DFT results

- O vacancy near the SiO2/polar-Al0.25Ga0.75N interfaces, 4.1 Å inside the a-SiO2 layer, measured from interface 2 with the N-face (000-1) of Al0.25Ga0.75N, site bonded to 2 Si atoms: TASK (remark: one site in one model; shallow levels aren't counted) stable charge state at the VBM of Al0.25Ga0.75N 2 e, stable defect charge state at E_F = E_C of Al0.25Ga0.75N 0.00 e